Simulation summary

According to r²SCAN, trigonal Co$_3$WN$_5$ (P31m, no. 157) has a mean atomic volume of 9.8 A^3/atom.
At the r²SCAN level, tetragonal ScRuMoO$_6$ (P-42$_1$m, no. 113) shows a theoretical density of 5.52 g/cm^3, a formation energy ΔE$_{cp}$ relative to the most competing phases of 93 meV atom⁻¹, a cohesive energy E$_c$ of 5.91 eV/atom and an electronic density of states at the Fermi level N(E$_F$) of 0.13 per eV per atom.
At the r²SCAN level, tetragonal Ta$_2$Mn$_3$Fe (P4/mmm, no. 123) shows a largest site-resolved magnetic moment of 2.88 μB, a μ_0M_s of 0.00 T, an unsigned degree of spin polarisation at E$_F$ of 0.00 % and an E(lowest non-FM order) − E(FM) of -8 meV per magnetic atom.
At the r2SCAN+rVV10 level, orthorhombic Hf$_3$BN$_5$ (Pnma, no. 62) shows a theoretical density of 10.05 g/cm^3, a formation energy ΔE$_{cp}$ relative to the most competing phases of 46 meV atom⁻¹ and a cohesive energy E$_c$ of 7.38 eV/atom.
At the r²SCAN level, rhombohedral CaFeIn$_3$O$_4$ (R-3m, no. 166) shows a μ_0M_s of 0.22 T and an E(lowest non-FM order) − E(FM) of 4 meV per magnetic atom.
According to r2SCAN+U, Cu3FeRh4O9 (P-6m2) has an E(lowest non-FM order) − E(FM) of -320 meV per magnetic atom.
According to r²SCAN, hexagonal MnAl$_5$ (P-62m, no. 189) has a largest site-resolved magnetic moment of 2.89 μB, a μ_0M_s of 0.00 T, an unsigned degree of spin polarisation at E$_F$ of 0.00 % and an E(lowest non-FM order) − E(FM) of -199 meV per magnetic atom.
According to GGA-PBEsol, Zn$_2$SiO$_4$-III (Pnma, no. 62) has a calculated bandgap of 2.74 eV. When Zn2SiO4 (willemite, R-3) is measured, the band gap is 5.4 eV.